## hydroxylated (-111) surface of monoclinic HfO2 with 2.3 terminal and 2.3 bridging OH groups per nm², surface Hf atom (bonded to 6 O, and to N of the adsorbate; 1.8 Å below the adsorbate-free surface's top heavy atom) beside intact adsorbed HNEtMe, adsorbate coverage of 0.76 per nm²
r²SCAN on r²SCAN+rVV10 geometries results
Bader effective charge of hafnium in the ground state: 2.65 e
Bader charge of Hf with the core hole (hole charge included): 2.77 e

## dried amorphous SiO2 surface with strained, exposed Si and a free OH density of 1.4 nm⁻², N atom (bonded to 2 C and Zr; one of 3 alike) of intact adsorbed Zr(NEtMe)4, adsorbate coverage of 0.69 per nm²
HSE06 ΔSCF on r²SCAN+rVV10 geometries results
remark: its lab check passed, but had no case like this; one small patch, and a learned potential made the glass; the surface is metastable, as it has a lower form; at best metastable, as a reacted form is lower
binding energy E_b of the nitrogen 1s level with respect to the vacuum level of the surface without adsorbates (calibrated to one measured line): 403.27 eV